| crystal | symmetry | case | theory | e²qQ/h for ²⁵Mg [MHz] | local spin population from Voronoi analysis [electrons] |
|---|---|---|---|---|---|
| magnesia (MgO) | Fm-3m | gallium–vacancy defect pair (GaMg–VO), charge 0, spin 1/2, about C4v symmetry, nucleus: Mg with 6 O at 2.03 to 2.12 Å, 4.25 Å from the atom with the most spin, mean of 4 alike | PBEsol on HSE06 geometries | -3.78 | 0.004 |